Simulation summary

| Formula | Symmetry | Method | Calculated energy gap [eV] |
|---|---|---|---|
| Ra2YNbO6 | Fm-3m | DFT-HSE06 | 4.48 |
| Sc2FeGa8 | P4/mmm | DFT-r2SCAN | 0.00 |
| Sr3LuIrO6 | R-3c | DFT-HSE06 | 3.76 |
| SrCa5S6 | C2/m | DFT-r2SCAN | 2.82 |
| K2RhS2 | Immm | DFT-r2SCAN | 0.28 |
| TlHIBr | R3m | r2SCAN+rVV10 | 3.45 |
| Mg3Pd2Sn | P4/mmm | DFT-r2SCAN | 0.00 |
| MnPtO4 | P2_1/c | DFT-HSE06 | 1.50 |
| Sr2AgF6 | Cmce | DFT-HSE06 | 3.16 |
| Sc6Zn5Ga | Cmmm | DFT-r2SCAN | 0.00 |
| Gd3YO6 | Cmc21 | DFT-HSE06 | 5.31 |
| RbLu(NH2)4 | C2/c | DFT-HSE06 | 3.97 |
| GdHTe | P-6m2 | DFT-HSE06 | 2.36 |
| La2Pd5Pt5 | Pmmm | DFT-r2SCAN | 0.00 |
| Ni5PdPt6 | Cmmm | DFT-r2SCAN | 0.00 |
| Cr2NiIr2 | C2/m | DFT-r2SCAN | 0.00 |
| PbCdNiO4 | Imma | r2SCAN+U | 0.32 |
| BaMnAlF7 | C2/c | DFT-HSE06 | 6.09 |
| PbNbVO6 | P3 | DFT-HSE06 | 2.95 |
| NiAsO2 | P1 | DFT-HSE06 | 1.86 |
| PtS2O6F2 | P-3 | r2SCAN+rVV10 | 1.96 |
| BaCaCo2F8 | P-1 | DFT-HSE06 | 5.43 |
| CsCe2AgS5 | I4/mcm | r2SCAN+rVV10 | 0.41 |
| BiSn5Te4 | I4/mmm | r2SCAN+rVV10 | 0.00 |